Gd4N2Se3 (space group C2/m) was studied in DFT-r2SCAN, where its maximum local magnetic moment equals 6.84 μB, its magnetization equals 0.00 T and its energy of the lowest non-ferromagnetic order relative to the ferromagnetic state equals -5 meV per magnetic atom.

Within r²SCAN+U+rVV10, Cu7RuV8O32 (space group P1) (remark: the magnetic order is undecided) is found to have a maximum local magnetic moment of 0.73 μB, a magnetization of 0.11 T and an energy of the lowest non-ferromagnetic order relative to the ferromagnetic state of 0.0 meV per magnetic atom.

ZrTi6Sn4 (space group R-3m) was studied in r²SCAN+rVV10 (remark: the magnetic order is undecided), where its maximum local magnetic moment equals 0.70 μB, its magnetization equals 0.00 T, its magnitude of the spin polarisation of the Fermi-level density of states equals 0.00 % and its energy of the lowest non-ferromagnetic order relative to the ferromagnetic state equals -4 meV per magnetic atom.

Sr7Zr8Sb(BO3)16 (space group P-1) was studied in DFT-PBEsol (remark: the magnetic order is undecided), where its maximum local magnetic moment equals 0.24 μB and its magnetization equals 0.01 T.